MoPt2-type WPt2 by r2SCAN -> magnetic moment 0.0 μB per atom